Calculated properties

## SiH4* + Cl* -> SiH3* + HCl* on Co/Si-terminated CoSi (100)
optB88-vdW//rev-vdW-DF2 results
remark: not checked against measurements
reaction energy (each species adsorbed separately): 0.67 eV